MnNa2GeO4 (Pc) / DD-r2SCANH / calculated widest gap near the Fermi level: 4.519 eV / calculated gap between filled and empty levels: 4.519 eV / largest spin moment on one atom: 4.298 μB
YRuAl11 (P-1), neutral Al vacancy (next to 8 Al and 2 Ru), 26-atom cell / r2SCAN / mean outward shift of the defect site's first shell of neighbours: -0.081 Å / largest shift of a host atom: 0.178 Å